Calculated properties

transition-state theory on r²SCAN+rVV10 with PBEsol's prefactor run on single Pt adatom on the Ir(110) surface (remark: this method missed its lab check on barriers; the program warned about an electronic state; the slab's magnetism may be an artefact) finished: hopping rate per path in the second easiest direction at 25 °C = 5.9e-13 s⁻¹, hopping rate per path in the second easiest direction at 100 °C = 4.8e-08 s⁻¹, hopping rate per path in the second easiest direction at 250 °C = 0.019 s⁻¹, hopping rate per path in the second easiest direction at 400 °C = 24 s⁻¹
rev-vdW-DF2 run on α-cristobalite SiO2(101) with 4.9 NH2 per nm², band of the symmetric N-H stretch of weakly hydrogen-bonded NH2 bonded to Hf and Si (one mode per cell) at the reacting site after the step N-H* + HfCl4 → N-HfCl3* + HCl, 1.6 nm² cell (remark: one of several forms of this termination; the product may have lower forms) finished: d_avg of the bonds involved in the stretching mode = 1.035 Å
ωB97M-V/SMD//B3LYP-D4 run on Si-C bond cleavage of the SiF₃-CH₂NH₂ cluster by molecular HF in aqueous solution (pristine or plasma-exposed low-k film model), plus 3 explicit H2O, etchant conc. 1 M, proceeding associatively (remark: this method missed its lab check; the change with temperature is unreliable) finished: free energy of activation ΔG_act (80 °C, max. rise from reactants or any prior minimum, even off-path) = 119.0 kJ/mol, log10 of the pseudo-first-order Eyring rate constant per bond in s⁻¹ at 80 °C and 1 mol/L etchant = -4.7
ωB97M-V/SMD//B3LYP-D4 run on second transition state in the aqueous cleavage of the Si-O bond of SiF3-OAl(OH)3⁻ (a cluster model of a silicate of Al) by acid hydrolysis with H3O⁺, 3 further explicit waters, etchant at 1 mol/L, associative path; at this point: H transfer finished: Wiberg index of the scissile Si–O bond to the leaving group = 0.61, q_IAO(central Si) = 2.01 e, partial charge on the leaving oxygen from intrinsic atomic orbital analysis = -0.96 e